crystal  symmetry  case  theory  remark  direct multiphonon capture cross-section at 300 K (hole capture at charge 0) [cm²]  direct multiphonon capture cross-section at 150 K (hole capture at charge 0) [cm²]  direct multiphonon capture cross-section at 450 K (hole capture at charge 0) [cm²]  direct multiphonon capture coefficient at 300 K (hole capture at charge 0) [cm³/s]  activation energy of the capture cross-section near 300 K (hole capture at charge 0) [eV]
4H-SiC  P6₃mc  Si_C-Hᵢ, on the hexagonal site of C, net spin 0 μB at charge +1 and 1 μB at charge 0, in a metastable form at charge +1  HSE06 + one-dimensional multiphonon theory  one charge is never the lowest (negative U); one vibration describes it poorly; such values missed their lab check badly, and real capture can be far faster  9.9e-19  1.2e-18  1.2e-18  9.1e-12  0.00